Computed values

otherwise uncovered (10-10) surface of InN, reaction In(CH3)2* → InCH3* + CH3* (decomposition of an adsorbed fragment; the group's CH3 moves to a surface In atom that is three or more bonds from its site, and its In atom bonds to a surface N atom that is two bonds from its site) at two bonded surface atoms (In-H and N-In(CH3)2), in-plane supercell area 1.61 nm² by r2SCAN+rVV10 (remark: the surface rearranged as it relaxed) → C-In bond length of the newly formed bond in the product 2.18 Å, In-N bond length of the newly formed bond in the product 2.17 Å